DFT results

diamond cubic silicon in Fd$\bar{3}$m, $\mathrm{Ca_{i}}$, charge 0, spin 1, about C3v symmetry, nucleus: Si with 4 Si at 2.34 to 2.36 Å, 4.56 Å from the atom with the most spin, mean of 6 alike
functional: r2SCAN on HSE06 geometries
remark: probably depends on the cell's size
local spin population from Voronoi analysis: 0.012 electrons

HfSiO4 in I41/amd, P on Si's site next to a vacancy of Hf, charge 0, spin 1/2, about C1 symmetry, nucleus: Hf with 8 O at 1.97 to 2.36 Å, 2.36 Å from the atom with the most spin
functional: HSE
remark: this charge is never the stable one
local spin population from Voronoi analysis: -0.009 electrons
p-orbital spin population in the atom's PAW sphere: -0.001 electrons
d-orbital spin population in the atom's PAW sphere: -0.008 electrons

corundum (aluminum oxide), $\mathrm{Zn_{Al}}$–$\mathrm{Mg_{Al}}$ center, charge 0, spin 1, about C1 symmetry, nucleus: Zn with 6 O at 1.92 to 2.24 Å, part of the defect, 2.24 Å from the atom with the most spin
functional: HSE
local spin population from Voronoi analysis: 0.137 electrons
integrated s spin density inside the atomic PAW sphere: -0.026 electrons
p-orbital spin population in the atom's PAW sphere: -0.022 electrons
d-orbital spin population in the atom's PAW sphere: 0.188 electrons

m-hafnia, $\mathrm{S_{O}}$–$\mathrm{S_{O}}$ center, charge -1, spin 1/2, on the O site with 3 Hf at a mean 2.08 Å and the O site with 3 Hf at a mean 2.08 Å, about C1 symmetry, nucleus: Hf with 7 O at 2.04 to 2.20 Å, 4.02 Å from the atom with the most spin
functional: r2SCAN on HSE06 geometries
local spin population from Voronoi analysis: 0.018 electrons

anatase TiO2 in I41/amd, Ni on Ti's site, charge -1, spin 1/2, about D2d symmetry, nucleus: Ti with 6 O at 1.93 to 2.03 Å, 2.99 Å from the atom with the most spin, mean of 4 alike
functional: r2SCAN on HSE06 geometries
local spin population from Voronoi analysis: 0.003 electrons

carbon (C) in Fd$\bar{3}$m, $\mathrm{Mg_{C}}$–$\mathrm{B_{C}}$ center, charge 0, spin 1/2, about Cs symmetry, nucleus: C with 4 C at 1.53 to 1.55 Å, 2.34 Å from the atom with the most spin, mean of 2 alike
functional: r2SCAN on HSE06 geometries
local spin population from Voronoi analysis: 0.038 electrons

β-silicon carbide, $\mathrm{Co_{Si}}$, 3C polytype, charge 0, spin 1/2, about Cs symmetry, nucleus: Si with 4 C at 1.87 to 1.89 Å, 3.13 Å from the atom with the most spin, mean of 2 alike
functional: r2SCAN on HSE06 geometries
local spin population from Voronoi analysis: 0.014 electrons

antiferrodistortive STO, $\mathrm{Re_{Ti}}$, charge +2, spin 1/2, about C1 symmetry, nucleus: Ti with 6 O at 1.89 to 2.01 Å, 3.95 Å from the atom with the most spin
functional: r2SCAN on HSE06 geometries
remark: some of the distortion may be the host's own
local spin population from Voronoi analysis: 0.022 electrons

zinc-blende Si$_{0.5}$Ge$_{0.5}$ in F$\bar{4}$3m, $\mathrm{Zn_{Si}}$, an ordered alloy, charge 0, spin 1, about C3v symmetry, nucleus: Si with 4 Ge at 2.39 to 2.41 Å, 4.68 Å from the atom with the most spin, mean of 3 alike
functional: PBEsol on HSE06 geometries
remark: probably depends on the cell's size
local spin population from Voronoi analysis: 0.016 electrons

ordered Hf$_{0.5}$Zr$_{0.5}$O$_{2}$ in Pc, $\mathrm{La_{Zr}}$–$\mathrm{Al_{Zr}}$ center, polar orthorhombic phase, Hf and Zr in alternate (001) planes, charge -1, spin 1/2, about C1 symmetry, nucleus: Hf with 7 O at 2.05 to 2.21 Å, 2.21 Å from the atom with the most spin
functional: PBEsol on HSE06 geometries
remark: this charge is never the stable one
local spin population from Voronoi analysis: -0.008 electrons

α-gallium(III) nitride, $\mathrm{Si_{Ga}}$–$\mathrm{Cd_{Ga}}$ center, charge +1, spin 1/2, about C1 symmetry, nucleus: Si with 4 N at 1.74 to 1.80 Å, part of the defect, 3.92 Å from the atom with the most spin
functional: r2SCAN on HSE06 geometries
local spin population from Voronoi analysis: 0.000 electrons

β-gallium(III) oxide, $\mathrm{S_{O}}$–$\mathrm{Fe_{Ga}}$ center, charge +2, spin 5/2, on the O site with 3 Ga at a mean 1.91 Å and the Ga site with 6 O at a mean 2.00 Å, about C1 symmetry, nucleus: Ga with 4 O at 1.84 to 1.86 Å, 3.37 Å from the atom with the most spin
functional: HSE
local spin population from Voronoi analysis: 0.007 electrons
integrated s spin density inside the atomic PAW sphere: 0.002 electrons
p-orbital spin population in the atom's PAW sphere: 0.004 electrons
d-orbital spin population in the atom's PAW sphere: 0.002 electrons

cubic yttria, $\mathrm{Zr_{Y}}$–$\mathrm{F_{O}}$ center, charge -1, spin 1/2, on the Y site with 6 O at a mean 2.28 Å, about C1 symmetry, nucleus: Y with 6 O at 2.24 to 2.38 Å, 3.71 Å from the atom with the most spin
functional: PBEsol on HSE06 geometries
local spin population from Voronoi analysis: 0.125 electrons

zinc-blende indium(III) phosphide in F$\bar{4}$3m, $\mathrm{P_{In}}$–$\mathrm{P_{In}}$ center, charge +1, spin 1/2, about C1 symmetry, nucleus: P with 3 P at 2.18 to 2.26 Å, part of the defect, 2.63 Å from the atom with the most spin
functional: DD-PBE0 on HSE06 geometries
remark: this charge is never the stable one
local spin population from Voronoi analysis: 0.215 electrons

wurtzite zinc(II) oxide in P6$_{3}$mc, $\mathrm{Na_{Zn}}$–$\mathrm{Ag_{Zn}}$ center, charge -1, spin 1/2, about Cs symmetry, nucleus: Ag with 4 O at 2.02 to 2.26 Å, part of the defect and with the most spin
functional: HSE
remark: sensitive to the k-mesh
local spin population from Voronoi analysis: 0.431 electrons
integrated s spin density inside the atomic PAW sphere: 0.002 electrons
p-orbital spin population in the atom's PAW sphere: 0.004 electrons
d-orbital spin population in the atom's PAW sphere: 0.399 electrons

2H-aluminum nitride, $\mathrm{Y_{Al}}$–$\mathrm{Hf_{Al}}$ center, charge 0, spin 1/2, about C1 symmetry, nucleus: Hf with 4 N at 2.02 to 2.10 Å, part of the defect and with the most spin
functional: r2SCAN on HSE06 geometries
local spin population from Voronoi analysis: 0.306 electrons